DFT results

| Formula | Space group | Case | Functional | Workfunction [eV] |
|---|---|---|---|---|
| TiVCo$_2$Si$_2$ (010) surface | P2$_1$/m, no. 11 | 5.5 Å thick film | DFT-PBE | 4.65 |
| NbP | P-6m2 | (11-20) surface, 6.6 Å film | DFT (LDA) | 4.38 |
| GaAl$_2$As$_3$ (001) surface | Immm, no. 71 | 5.6 Å thick film | DFT (LDA) | 4.65 |
| ordered In$_{0.5}$Al$_{0.5}$N (11$\bar{2}$0) surface | R$\bar{3}$m, no. 166 | 7.7 Å thick film | DFT-PBEsol | 4.41 |